Simulation summary

RaTe3 in P-421m by PBEsol's harmonic phonons → fixed-lattice zero-point renormalisation (ZPR) of the bandgap -47 meV, phonon-induced band gap shift at 300 K excluding thermal expansion -168 meV